Calculated properties

* monoclinic zirconia, Pt_Zr defect, charge +1, spin 1/2, about C1 symmetry, nucleus: Zr with 7 O at 2.03 to 2.38 Å, 2.38 Å from the atom with the most spin: r²SCAN on HSE06 geometries (remark: hardly checked against measurements for such a metal; the isotropic part lacks core polarization; in a test radical the isotropic part was over 25% off the all-electron value) axial hyperfine parameter b of ⁹¹Zr (defined by A∥ = a + 2b) 0.32 MHz
* gas-phase protolysis Ru(Me-amd)2(CO)2 + HI → Ru(Me-amd)I(CO)2 + HMe-amd, HMe-amd: N,N'-dimethylacetamidine, Me-amd: N,N'-dimethylacetamidinate: ωB97M-V//ωB97X-D3(BJ) (ωB97X-V for some structures) (remark: this method missed its lab check on transition metals' reaction enthalpies) heat of reaction ΔH at 298 K -6.5 kJ/mol, molar Gibbs energy change on reaction at 100 °C and a pressure of 1 bar -25.7 kJ/mol, molar Gibbs energy change on reaction at 200 °C and a pressure of 1 bar -32.2 kJ/mol, molar Gibbs energy change on reaction at 300 °C and a pressure of 1 bar -38.8 kJ/mol, molar Gibbs energy change on reaction at 400 °C and a pressure of 1 bar -45.6 kJ/mol
* diffusion of the interstitial O along the Σ3 (112)[1-10] symmetric tilt grain boundary in CsCl-type RuAl: RPBE (remark: not checked against measurements) Em along [1-10] 1.07 eV, Em along [11-1] 1.61 eV, excess migration barrier over bulk for the easiest direction -0.19 eV, migration barrier in the easiest direction minus the bulk's, plus the segregation energy -0.80 eV
* β-Si3N4(0001) with 6.0 NH2 and 6.0 NH per nm², band of the Si-N stretch of NH2 bonded to Si (one mode per cell) at the reacting site after the step N-H* + SiMe2(NMe2)2 → N-SiMe(NMe2)2* + CH4, 1.5 nm² cell: DFT (PBEsol) (remark: the product may have lower forms) mean bond length ⟨r⟩ of the stretching bonds 1.729 Å
* interstitial H in amorphous In-Ti oxide (In:Ti = 5:1), 155-atom sample no. 6: DD-PBE0 + transition-state theory with r²SCAN prefactors (remark: a learned potential made the glass; the activation energy is too high, to judge by measurements on In-Ga-Zn oxides) base-10 logarithm of the defect diffusivity in cm²/s at 100 °C in the +1 charge state -18.8, base-10 logarithm of the defect diffusivity in cm²/s at 200 °C in the +1 charge state -15.0, base-10 logarithm of the defect diffusivity in cm²/s at 300 °C in the +1 charge state -12.5, base-10 logarithm of the defect diffusivity in cm²/s at 400 °C in the +1 charge state -10.8
* ferroelectric orthorhombic hafnium oxide, C_O defect, on O bonded to 4 Hf at 2.18 Å on average, magnetization 1 μB per cell at charge -1 and 0 μB per cell at charge -2: r2SCAN meta-GGA (remark: such values missed their lab check) emission FWHM at 0 K for electron capture in charge state -1 0.49 eV, emission FWHM at 0 K for hole capture in charge state -2 0.47 eV
* amorphous In-Ga-Zn oxide (In:Ga:Zn = 1:2:1), O atom (bonded to 1 In and 2 Ga at 1.85 to 2.20 Å), defect-free, quenched sample 8: r2SCAN meta-GGA (remark: such values missed their lab check; a learned potential made the glass) C_Q(¹⁷O) 6.01 MHz, η (EFG) 0.39
* monoclinic gallium oxide, Li_Ga-N_O associate, charge +3, at a 4-fold site of Ga and a 3-fold site of O, C1 symmetry, atom: the defect's Li, with 4 O, 1 N and 2 Ga as neighbours: r2SCAN meta-GGA Einstein wavenumber ν̃_E in the stiffest direction with the remaining atoms held fixed 676 1/cm, ν̃_E (intermediate-stiffness axis, all other atoms fixed) 560 1/cm, single-atom vibrational frequency in the softest direction with all other atoms frozen 348 1/cm
* Al2O3 on gallium-terminated (001) GaAs, O atom (bonded to 1 Al at 1.78 Å and 2 Ga at 1.85 to 2.26 Å; 2.3 Å from the defect's centre; 0.2 Å into the amorphous Al2O3 from the interface) at a Ga dangling bond (backed by two As and one O) (charge -1; 0.2 Å into the GaAs from the interface) in a stack: HSE06 ΔSCF (remark: atoms' shifts narrowly missed their lab check; one small model of the interface; includes a wider rearrangement of the stack) EB(O 1s, with defect) − EB(O 1s, same atom without defect) -0.95 eV
* a Si vacancy near the interface of SiO2 on Si(001) (model 3), 7.6 Å into the Si from interface 1, at a site bonded to 4 Si, Fermi level at the VBM of Si, against Si: HSE06 hybrid DFT (remark: one site in one model; not checked against measurements) formation energy of the defect with charge q = +2 4.10 eV, formation energy of the defect with charge q = +1 3.86 eV, formation energy of the defect with charge q = 0 4.00 eV, formation energy of the defect with charge q = -1 4.67 eV, formation energy of the defect with charge q = -2 5.62 eV
* gaseous ScH(OiPr)2, name: hydridodiisopropoxoscandium: r²SCAN-D4//ωB97X-D3(BJ) (remark: not checked against measurements) ionisation energy (vertical) 8.47 eV, adiabatic ionization potential with rearrangement of the cation 7.23 eV, electron affinity (vertical) 0.37 eV, adiabatic electron affinity EA_ad 0.59 eV, anion vertical electron detachment energy (VEDE) 0.72 eV
* pristine GaAs(110), band of the symmetric C-H stretch of CH3 bonded to N (2 modes per cell) at the reacting site after the step SiMe3(NMe2) → SiMe3* + NMe2*, computational cell 1.4 nm² in area: r²SCAN+rVV10 (remark: the product may have lower forms) intensity-weighted mean harmonic frequency 2917 1/cm, ν_anh (Morse estimate) 2786 1/cm, harmonic freq. (deuterated, H → D) 2096 1/cm
* amorphous Si2N2O with surface densities of 1.7 NH2, 3.4 OH and 3.4 NH per nm², C atom (bonded to 3 H and N; one of 8 alike) of intact adsorbed Hf(NMe2)4, 0.85 nm⁻² coverage: HSE06 ΔSCF on r²SCAN+rVV10 geometries (remark: not checked against measurements; one small patch, and a learned potential made the glass; the surface is metastable, as it has a lower form) C 1s core-level shift (CLS) vs. C bonded to 3 H and N in gas-phase TDMAH, averaged over 8 such atoms -0.40 eV
* H_i in the interfacial region of HfSiO4 on Si(001), 0.6 Å into the Si from interface 1, the upper (001) face of Si against HfSiO4, bonded to 1 O at charge +1, bonded to 2 Hf at charge -1: HSE06 hybrid DFT (remark: one site in one model; one charge is only metastable; its depth differs with its charge; this method missed its lab check; includes rebonding) mass-weighted structural difference between the equilibrium geometries in charge states +1 and -1 12.3 amu^½ Å
* alpha-alumina (space group No. 167), Ge_Al-Mg_Al associate, charge +1, spin 1/2, about C1 symmetry, nucleus: Al with 6 O at 1.79 to 2.22 Å, 2.22 Å from the atom with the most spin: HSE06 hybrid DFT (remark: HSE06, which gave the structure, may spread the hole too far; the isotropic part lacks core polarization) ²⁷Al isotropic hyperfine coupling constant -18.0 MHz, axial part b of the aluminum-27 hyperfine interaction (A∥ = A_iso + 2b) 1.17 MHz
* Nd-doped anatase TiO2 with 2 Nd substituting for Ti and 1 oxygen vacancy per 16 formula units, most stable of the configurations tested, unstressed: r²SCAN+rVV10 (remark: this method missed its lab check; the rutile cell is partly reconstructed; the rutile cell can't hold a distortion that may lower it; the anatase cell is partly reconstructed; these methods wrongly put other TiO2 phases below rutile) total energy referenced to the rutile polymorph -25.3 meV per formula unit
* amorphous In-Ga-Zn-O (In:Ga:Zn = 3:1:2), O atom (bonded to 4 In; 2.78 Å from the defect) at an O vacancy holding two H (charge +2; as one H on metal and a hydroxyl; the missing O was bonded to 4 In; nearest metals In at 2.1 Å, In at 2.3 Å, In at 2.3 Å, In at 2.6 Å and Ga at 3.5 Å): r2SCAN meta-GGA (remark: not checked against measurements; a learned potential made the glass; without the cell's charged background, about 0.2 eV higher per unit of positive charge; with the core hole its sign may differ) O 1s XPS binding energy shift (initial-state approximation) referenced to the mean of all O sites in the defect-free film 0.13 eV, O 1s binding energy shift without final-state effects, relative to the same atom in the absence of the defect 0.30 eV
* C2H6* on Al-terminated Ni2Al3(10-11): r²SCAN+rVV10//rev-vdW-DF2 (remark: the same calculation in rev-vdW-DF2 missed its lab check) ΔE_ads (negative for stable adsorption) -0.22 eV, energy of formation from CH4(g) and H2(g) 0.58 eV
* individual N atom on the (100) surface of Ag: r²SCAN+rVV10 nearest-neighbor Ag distance at the saddle point of the minimum-barrier hop 2.03 Å, zTS − z_top(clean) for the lowest-barrier hop -0.38 Å, Bader charge in the transition state (TS) of the easiest hop -0.95 e, abs(ms) of the adatom from Hirshfeld partitioning, saddle point of the lowest-barrier hop 0.00 Bohr magnetons
* a-In-W-O (In:W = 5:1) containing an H_i defect, defect charge -1, H bridging two In at 1.80 and 2.09 Å, H to nearest O 2.39 Å: r2SCAN meta-GGA (remark: a learned potential made the glass; this method's wavenumbers just missed their lab check) highest harmonic vibrational frequency of H 1657 1/cm, net atomic charge of H from Bader analysis -0.46 e
* Pt(111) (clean surface), surface Pt atom (bonded to H and 9 Pt; level with the adsorbate-free surface's top heavy atom; one of 3 alike) beside the adsorbed product of the step GeH4 → GeH3* + H*, 0.94 nm⁻² coverage: r²SCAN ΔSCF on r²SCAN+rVV10 geometries (remark: its lab check passed, but had no case like this; the program warned about the relaxation's electronic state; the product may have lower forms) EB(Pt 4f7/2) (EF = 0, calibrated to one experimental line) 70.86 eV, platinum 4f7/2 core-electron binding energy shift (ΔCEBE) from the same level in the substrate -0.20 eV, initial-state part of BE(Pt 4f7/2) − BE(substrate Pt 4f7/2) -0.41 eV, core-hole screening contribution to the Pt 4f7/2 BE shift relative to the substrate signal 0.21 eV
* added oxygen atom in amorphous Ni50Zr50, over-cell mean, most stable site occupation 0.5 in equilibrium with triplet O2 treated as an ideal gas: PBEsol on rescaled r²SCAN geometries (remark: not checked against measurements; a site's energy may be too low, if the glass itself settled; a most stable site has a host atom moved to another place, and a lower one may have been missed; a learned potential made the glass) common logarithm of the gas pressure p (bar) at 25 °C -163.7, common logarithm of the gas pressure p (bar) at 100 °C -128.9, common logarithm of the gas pressure p (bar) at 400 °C -67.5
* OH-terminated α-cristobalite SiO2(101) bearing 4.9 single Si–OH groups per square nanometer, Sb atom (in C4H10O2Sb; bonded to 2 O, and to O of the surface) of the adsorbed product of the step O-H* + Sb(OEt)3 → O-Sb(OEt)2* + EtOH, 0.61 nm⁻² coverage: r²SCAN on r²SCAN+rVV10 geometries (remark: the product may have lower forms) Bader effective charge of antimony in the ground state 1.94 e
* reaction 7/2 W(s) + SiH(CH3)3(g) → 1/2 WSi2(s) + 3 WC(s) + 5 H2(g): rev-vdW-DF2 (remark: not checked against measurements) electronic reaction energy ΔEr 0.30 eV, free energy change of the reaction at 200 °C, 1 bar of each gas -2.46 eV, free energy change of the reaction at 300 °C, 1 bar of each gas -2.84 eV, free energy change of the reaction at 400 °C, 1 bar of each gas -3.24 eV
* second transition state in the aqueous oxidation of the Si-Si bond of Si(SiH3)3-SiH3 (a cluster model of silicon) by peracetic acid with HF, 3 further explicit waters, etchant at 1 mol/L, its parts already together, multistep oxidation; at this point: Si-O forms, Si-Si breaks, O-O breaks and H transfer: ωB97M-V/SMD//B3LYP-D4 WBI of the Si–Si bond to the leaving group 0.77, charge of the central Si in Knizia's intrinsic atomic orbital scheme -0.20 e, leaving-silicon IAO charge 0.64 e, Wiberg bond order of the Si–O bond being formed 0.12
* wurtzite ZnO (space group P63mc), Br on O's site, charge +1, no free-carrier scattering, 1e20 defects/cm³, averaged over directions: HSE06 (partly with r²SCAN force constants) + T-matrix and Boltzmann transport (remark: the same calculation in r2SCAN missed its lab check on dopants that give free carriers) phonon thermal conductivity at 300 K with the defect's mass mismatch but unchanged force constants 46.3 W/m-K
* gas-phase protolysis Ir(acac)(cod) + (CH3)3CNH2 → Ir((CH3)3CNH)(cod) + Hacac, Hacac: acetylacetone (enol), acac: acetylacetonate, cod: 1,5-cyclooctadiene: collision-limit rate theory on ωB97M-V//ωB97X-D3(BJ) (remark: this method missed its lab check on rates; no saddle was found, and the real rate may be far lower) upper bound on log10(k∞/cm³ molecule⁻¹ s⁻¹) at 100 °C -30.0, upper bound on log10(k∞/cm³ molecule⁻¹ s⁻¹) at 200 °C -25.5, upper bound on log10(k∞/cm³ molecule⁻¹ s⁻¹) at 300 °C -22.5, upper bound on log10(k∞/cm³ molecule⁻¹ s⁻¹) at 400 °C -20.5
* Ca/Zr co-substituted AlN in the layered hexagonal phase, kept flat, with cation-site fractions of 8.33% and 8.33%, respectively, Al40Ca4Zr4N48 SQS supercell, one configuration, coherent with wurtzite (0001) at -1% biaxial strain: r²SCAN+rVV10 (remark: not checked against measurements) a-axis lattice constant 3.174 Å, unit-cell dimension along the c axis 4.631 Å
* amorphous In-Zn-O with In:Zn = 1:2, Zn atom (bonded to 4 O at 1.92 to 2.02 Å), melt-quench model no. 6, without defects: HSE06 on r²SCAN geometries (remark: such values missed their lab check; a learned potential made the glass) ⁶⁷Zn quadrupolar coupling constant C_Q -16.2 MHz
* water-solvated [Ru(C2H4NO2)2(OH)(H2O)] complex, octahedral, doublet, ligand bound by 2 amine N and 2 carboxyl O; ligand, in any protonation state: glycinate: B3LYP-D4/C-PCM with no outer waters largest harmonic wavenumber 3802 1/cm
* diffusion of the pair of substitutional W and a vacancy on Si sites along the (112)[1-10] symmetric tilt grain boundary in C11b MoSi2: r2SCAN meta-GGA (remark: not checked against measurements; the defect's lowest form includes an antisite, and might come apart) segregation energy of the defect from the MoSi2 lattice interior (negative = trapped at the boundary) -2.58 eV
* VN (space group P-6m2), dissolved Nb, rich limits set by the pure elements or spontaneous vacancies, ignoring other compounds: r2SCAN meta-GGA (remark: this method missed its lab check) equilibrium activation energy for diffusion by the V vacancy mechanism, relative to its most stable site (V-rich limit) 6.92 eV, equilibrium activation energy Q for diffusion via V vacancies in the N-rich limit, measured from its lowest-energy site 4.21 eV